| Crystal | Space group | Functional | Result |
|---|---|---|---|
| ErHg | No. 221 | r2SCAN | Er 5d orbital occupancy per atom 2.4; barycentre of the filled part of the Er 5d band referenced to the Fermi energy -2.32 eV; Hg 5d orbital occupancy per atom 9.8; barycentre of the filled part of the Hg 5d band referenced to the Fermi energy -7.90 eV |
| Ac3AgSiS7 | No. 173 | r2SCAN | S 3p orbital occupancy per atom 4.7; VBM-referenced center of mass of the occupied S 3p partial DOS -1.96 eV |
| Sc3FeSn3 | No. 12 | r2SCAN | Sn 5p orbital occupancy per atom 3.2; barycentre of the filled part of the Sn 5p band referenced to the Fermi energy -2.72 eV |
| Sc4CO | No. 74 | r2SCAN | Sc 3d orbital occupancy per atom 1.7; barycentre of the filled part of the Sc 3d band referenced to the Fermi energy -1.89 eV; C 2p orbital occupancy per atom 3.5; barycentre of the filled part of the C 2p band referenced to the Fermi energy -2.79 eV; O 2p orbital occupancy per atom 5.0; barycentre of the filled part of the O 2p band referenced to the Fermi energy -6.42 eV |
| CaPdGaGe2 | No. 107 | r2SCAN | Pd 4d orbital occupancy per atom 9.3; barycentre of the filled part of the Pd 4d band referenced to the Fermi energy -3.90 eV; Ga 4s orbital occupancy per atom 1.3; barycentre of the filled part of the Ga 4s band referenced to the Fermi energy -6.35 eV; Ga 4p orbital occupancy per atom 2.3; barycentre of the filled part of the Ga 4p band referenced to the Fermi energy -3.51 eV |
| BaAgAuIn | R3m | r2SCAN | In 5s orbital occupancy per atom 1.5; barycentre of the filled part of the In 5s band referenced to the Fermi energy -5.77 eV; In 5p orbital occupancy per atom 2.8; barycentre of the filled part of the In 5p band referenced to the Fermi energy -2.36 eV |
| Sr2ZnBi2 | No. 72 | r²SCAN+rVV10 | Zn 3d orbital occupancy per atom 10; barycentre of the filled part of the Zn 3d band referenced to the Fermi energy -7.70 eV; Bi 6s orbital occupancy per atom 1.8; barycentre of the filled part of the Bi 6s band referenced to the Fermi energy -10.75 eV; Bi 6p orbital occupancy per atom 4.8; barycentre of the filled part of the Bi 6p band referenced to the Fermi energy -1.94 eV |
| Tl2ScPaSe4 | No. 10 | r²SCAN+rVV10 | Tl 6s orbital occupancy per atom 1.9; barycentre of the filled part of the Tl 6s band referenced to the Fermi energy -6.09 eV; Tl 6p orbital occupancy per atom 1.0; Sc 3d orbital occupancy per atom 1.7; Pa 6d orbital occupancy per atom 2.6; Pa 5f orbital occupancy per atom 1.8 |
| BaCu3O4 | No. 65 | r2SCAN | Ba 5p orbital occupancy per atom 5.9; VBM-referenced center of mass of the occupied Ba 5p partial DOS -12.09 eV; Cu 3d orbital occupancy per atom 9.2; VBM-referenced center of mass of the occupied Cu 3d partial DOS -2.94 eV; O 2p orbital occupancy per atom 5.2; VBM-referenced center of mass of the occupied O 2p partial DOS -3.75 eV |
| C26H30N8O6S2 | No. 2 | r²SCAN+rVV10 | C 2p orbital occupancy per atom 2.8; VBM-referenced center of mass of the occupied C 2p partial DOS -4.75 eV; H 1s orbital occupancy per atom 0.6; VBM-referenced center of mass of the occupied H 1s partial DOS -6.60 eV; O 2p orbital occupancy per atom 4.9; VBM-referenced center of mass of the occupied O 2p partial DOS -3.73 eV |
| C17H14O3 | No. 36 | r²SCAN+rVV10 | C 2p orbital occupancy per atom 2.7; VBM-referenced center of mass of the occupied C 2p partial DOS -4.89 eV; H 1s orbital occupancy per atom 0.7; VBM-referenced center of mass of the occupied H 1s partial DOS -5.29 eV; O 2p orbital occupancy per atom 4.5; VBM-referenced center of mass of the occupied O 2p partial DOS -3.81 eV |
| Pt12AuSb3 | No. 123 | r2SCAN | Pt 5d orbital occupancy per atom 9.1; barycentre of the filled part of the Pt 5d band referenced to the Fermi energy -3.43 eV; Au 5d orbital occupancy per atom 9.7; barycentre of the filled part of the Au 5d band referenced to the Fermi energy -4.25 eV; Sb 5s orbital occupancy per atom 1.7; barycentre of the filled part of the Sb 5s band referenced to the Fermi energy -10.46 eV |